First-principles data

Compound	Space group	Method	Result
C13H10ClN3OS	P-1	r²SCAN+rVV10	nearest neighbours (H–N) 1.02 Å; nearest neighbours (C–H) 1.08 Å; nearest neighbours (C–O) 1.23 Å; nearest neighbours (C–N) 1.33 Å; nearest neighbours (C–C) 1.38 Å; nearest neighbours (C–S) 1.67 Å
Sn4GeS6	Cc	r²SCAN+rVV10	nearest neighbours (Ge–S) 2.18 Å; nearest neighbours (Sn–S) 2.52 Å
MgTiIrIn	F$\bar{4}$3m	r2SCAN	nearest neighbours (Mg–In) 2.78 Å; nearest neighbours (Mg–Ti) 2.78 Å; nearest neighbours (Ti–Ir) 2.78 Å
PdUCl$_6$	C2/m	r²SCAN+rVV10	nearest neighbours (Pd–Cl) 2.48 Å; nearest neighbours (U–Cl) 2.50 Å
BaBON	P2$_1$/c	r2SCAN	nearest neighbours (B–O) 1.40 Å; nearest neighbours (B–N) 1.46 Å; nearest neighbours (Ba–O) 2.60 Å; nearest neighbours (Ba–N) 2.67 Å
Ba$_8$Pt$_4$Au	Cm	r2SCAN	nearest neighbours (Ba–Pt) 3.10 Å; nearest neighbours (Ba–Au) 3.31 Å
LiInSi	F$\bar{4}$3m	r2SCAN	nearest neighbours (In–Si) 2.70 Å; nearest neighbours (Li–Si) 2.70 Å
MgFeScO$_4$	Imma	r²SCAN+U	nearest neighbours (Fe–O) 1.91 Å; nearest neighbours (Mg–O) 2.09 Å; nearest neighbours (Sc–O) 2.09 Å
SrAg$_3$Ga	I4mm	r2SCAN	nearest neighbours (Ag–Ga) 2.56 Å; nearest neighbours (Sr–Ag) 3.43 Å
YBi$_2$InO$_6$	P2$_1$/c	r2SCAN	nearest neighbours (Bi–O) 2.17 Å; nearest neighbours (In–O) 2.19 Å; nearest neighbours (Y–O) 2.26 Å
Ca$_5$YAu$_6$	Immm	r2SCAN	nearest neighbours (Y–Au) 3.02 Å; nearest neighbours (Ca–Au) 3.08 Å
BaCuScTe$_2$Se	Cmcm	r²SCAN+rVV10	nearest neighbours (Cu–Se) 2.47 Å; nearest neighbours (Cu–Te) 2.59 Å; nearest neighbours (Sc–Se) 2.78 Å; nearest neighbours (Ba–Se) 3.29 Å
LiHfNiGa	F$\bar{4}$3m	r2SCAN	nearest neighbours (Hf–Ni) 2.61 Å; nearest neighbours (Li–Ga) 2.61 Å; nearest neighbours (Li–Hf) 2.61 Å
ScRu3Ga2	Cmmm	r2SCAN	nearest neighbours (Ru–Ga) 2.57 Å; nearest neighbours (Sc–Ru) 2.65 Å
La$_2$Pd$_4$CuP$_3$	P$\bar{4}$m2	r2SCAN	nearest neighbours (Pd–P) 2.39 Å; nearest neighbours (Pd–Cu) 2.44 Å; nearest neighbours (La–P) 3.22 Å
Ba2GdFeO6	Fm-3m	r²SCAN+U	nearest neighbours (Fe–O) 1.88 Å; nearest neighbours (Gd–O) 2.24 Å; nearest neighbours (Ba–O) 2.92 Å
Y$_2$Ti$_2$Fe$_{15}$	R$\bar{3}$m	r2SCAN	nearest neighbours (Fe–Fe) 2.47 Å; nearest neighbours (Ti–Ti) 2.58 Å; nearest neighbours (Y–Fe) 3.04 Å
Hf2NiPdSn2	Pm	r2SCAN	nearest neighbours (Hf–Ni) 2.61 Å; nearest neighbours (Ni–Sn) 2.62 Å; nearest neighbours (Hf–Pd) 2.70 Å; nearest neighbours (Pd–Sn) 2.70 Å
Cd$_2$SnAs$_4$	Pnma	r²SCAN+rVV10	nearest neighbours (As–As) 2.44 Å; nearest neighbours (Sn–As) 2.61 Å; nearest neighbours (Cd–As) 2.67 Å
Ag$_3$Zn$_2$	Fdd2	r2SCAN	nearest neighbours (Ag–Zn) 2.69 Å
Na$_4$Er$_3$YSe$_8$	R$\bar{3}$m	r²SCAN+rVV10	nearest neighbours (Er–Se) 2.83 Å; nearest neighbours (Y–Se) 2.86 Å; nearest neighbours (Na–Se) 2.98 Å
Zr$_3$NbN$_3$	Cmcm	r2SCAN	nearest neighbours (Nb–N) 2.15 Å; nearest neighbours (Zr–N) 2.23 Å
GdAl$_3$C$_3$	P6$_3$/mmc	r2SCAN	nearest neighbours (Al–C) 1.98 Å; nearest neighbours (Gd–C) 2.58 Å
NbV$_5$Sb$_2$	P$\bar{4}$m2	r2SCAN	nearest neighbours (V–V) 2.48 Å; nearest neighbours (Nb–V) 2.50 Å; nearest neighbours (V–Sb) 2.75 Å